At the DFT (PBEsol) level, a B_N center in β-silicon nitride (N site at Wyckoff position 2c (3-fold axis), charge state 0, relaxed geometry with off-site B) shows a smallest eigenvalue of the on-site force-constant matrix of B of 13.1 eV/Å², a B self-force constant in the principal direction of intermediate stiffness of 27.8 eV/Å² and a B self-force constant along the stiffest principal axis of 27.8 eV/Å².

At the DFT (PBEsol) level, a single Ru adatom on the Mo(110) surface whose outermost layer is one-quarter Ir (remark: the same calculation in r2SCAN+rVV10 missed its lab check on metal adatoms; the added element's arrangement is assumed) shows an E_ads (vs. isolated atom, negative = bound) of -7.149 eV.

According to r2SCAN on r2SCAN+rVV10 geometries, a surface O atom (bonded to 3 Hf; 3.9 Å below the adsorbate-free surface's top heavy atom) beside reacted HCl (split into Cl (on Hf) and H (on O)) on amorphous HfO2 with 6.7 OH per nm² (coverage 0.84 per nm²) (remark: one small patch, and a learned potential made the glass; other products may be lower) has a ground-state QTAIM charge of O of -1.27 e and a Bader charge on O in the core-hole state, including the charge of the hole of -0.78 e.

At the CCSD(T)//PBE0-D3(BJ) level, the gas-phase reaction Hf(NCO)(OMe)3 → Hf(OMe)3 + NCO (remark: not checked against measurements) shows a BDE at 298 K of 528.9 kJ mol⁻¹.

At the r2SCAN with semicore states level, an In atom (bonded to 6 O at 2.09 to 2.48 Å) in amorphous In-Ga-Zn oxide (In:Ga:Zn = 4:1:1) (defect-free, quenched sample 3) (remark: such values missed their lab check, which had only other elements; a learned potential made the glass) shows a ¹¹⁵In quadrupole coupling C_Q (eQV_zz/h) of 300 MHz.

According to optB88-vdW//r2SCAN+rVV10, the reaction Ru(PhEt)(Et-chd) → Ru(PhEt)* + Et-chd* (Ru(PhEt)(Et-chd) = (1-ethyl-1,4-cyclohexadiene)(ethylbenzene)ruthenium) at a full inhibitor layer of butylphosphonic acid (bound by BuPO3H2 → PC4H10O3* + ½ H2; 5.7 per nm²) on Ru (0001), bare (A = 1.57 nm² per cell) (remark: not checked against measurements; a surface atom is drawn up, over an unknown barrier; from a constrained structure, not a true saddle; its electronic state is in doubt; the reference layer relaxed to a lower form) has an apparent activation energy relative to the separated reactants of 6.20 eV and an ETS(inhibited) − ETS(uninhibited), each at its best site of 8.02 eV.

According to ωB97M-V/SMD//B3LYP-D4, the cleavage of the Si–H bond in the Si(OSiH3)(SiH3)2–H cluster model of native silicon oxide by OH⁻ in aqueous solution (with 3 extra explicit water molecules and 1 M etchant, via an associative route) (remark: this method missed its lab check; rough, as its top isn't a saddle) has a Gibbs free energy barrier at 25 °C (largest rise from the reactants or any preceding minimum) of 36.5 kJ mol⁻¹ and a decadic logarithm of the Eyring–Polanyi rate per bond in s⁻¹ at 25 °C with etchant at 1 mol dm⁻³ of 6.4.

At the a collision-limit estimate on ωB97M(2)//PBE0-D3(BJ) with Lindemann falloff level, the gas-phase reaction N2H4 → 2 NH2 (remark: not checked against measurements) shows a log10 of the upper-bound rate coefficient in s⁻¹ (300 °C, 100 Pa N2 buffer gas) of -11.7.

At the DFT (r2SCAN) level, an O atom (bonded to 1 In, 1 Ga and 2 Zn; 2.72 Å from the defect) at interstitial H (charge -1; as a hydroxyl; nearest metals In at 2.5 Å, In at 2.6 Å, Zn at 2.6 Å, Zn at 2.8 Å and In at 2.9 Å) in a-In–Ga–Zn–O with cation ratio In:Ga:Zn = 1:1:2 (remark: not checked against measurements; a learned potential made the glass; metals trap two of the electrons, and in HSE06 such forms are almost never as stable as charge +1; without the cell's charged background, about 0.2 eV higher per unit of positive charge; with the core hole its sign may differ) shows an initial-state contribution to the O 1s binding energy shift from the average over O atoms in the defect-free film of 0.19 eV and an O 1s binding energy shift without final-state effects, relative to the same atom in the absence of the defect of -0.07 eV.

At the DFT (r2SCAN) level, an In atom (bonded to 5 O at 2.06 to 2.21 Å) in a-In–Ga–Zn–O with cation ratio In:Ga:Zn = 2:2:1 (pristine structure from quench run 6) (remark: such values missed their lab check, which had only other elements; a learned potential made the glass; the sign means little, as η is near 1) shows a ¹¹⁵In quadrupole coupling C_Q (eQV_zz/h) of -207 MHz and an EFG asymmetry parameter η of 0.96.

According to DFT-LDA, Mg-doped polar orthorhombic HfO2 (Pca2₁) with Mg on 6.25% of cation sites and charge-compensating vacancies on 3.12% of O sites ((001) film, +2% biaxial strain, Hf30Mg2O62 SQS cell, single domain, axis 1 = long axis, axis 3 ∥ P (fluorite reference)) (remark: not checked against measurements) has an effective piezoelectric coefficient d33,f of a clamped film along the film normal of -3.91 pm/V.

According to HSE06 on r2SCAN geometries, an O atom (bonded to 1 Ga and 2 Zn at 1.80 to 1.98 Å) in amorphous Ga-Zn oxide (Ga:Zn = 2:1) (defect-free, quenched sample 1) (remark: such values missed their lab check; a learned potential made the glass) has a ¹⁷O quadrupolar coupling constant C_Q of 5.08 MHz.

At the rev-vdW-DF2 level, the reaction Ti(N(CH3)2)2* + H* → Ti(N(CH3)2)* + HN(CH3)2* on Al-terminated γ-TiAl(110) (remark: the saddle is only one stage's, and another may be higher; DFT didn't follow the whole path) shows a TS Ti···N distance (bond cleavage) of 2.04 Å, a r(N···H) of the newly forming bond in the transition structure of 1.44 Å, an abs(ν_imag) at the TS, rigid slab of 1117 cm⁻¹, a net adsorbate charge at the transition state from Bader analysis of -0.30 e and a ΔZPE‡ (forward) of -0.03 eV.

According to DFT (r2SCAN), an O atom (bonded to 3 In and 1 Ga; 3.06 Å from the defect) at interstitial H (charge +1; as a hydroxyl; nearest metals Zn at 2.4 Å, Zn at 2.4 Å, In at 2.7 Å, In at 2.7 Å and In at 2.7 Å) in InGaZnO4 (amorphous, low density, 5.24 g/cm³) (remark: not checked against measurements; a learned potential made the glass; without the cell's charged background, about 0.2 eV higher per unit of positive charge; with the core hole its sign may differ) has an initial-state contribution to the O 1s binding energy shift from the average over O atoms in the defect-free film of 0.05 eV and an O 1s binding energy shift without final-state effects, relative to the same atom in the absence of the defect of 0.04 eV.

At the detailed balance with unit sticking on r2SCAN+rVV10//rev-vdW-DF2 level, Co(0001) with adsorbed CF4 (remark: the same calculation in rev-vdW-DF2 missed its lab check on binding energies) shows a log10(kd/s⁻¹) for desorption at 200 °C of 12.8, a log10(kd/s⁻¹) for desorption at 300 °C of 13.0 and a log10(kd/s⁻¹) for desorption at 400 °C of 13.1.

According to r2SCAN+rVV10//rev-vdW-DF2, IrO2* → IrO* + O* on Ir(111) (remark: this method puts whole depositions too far uphill) has a ΔrE for separately adsorbed species of -0.46 eV.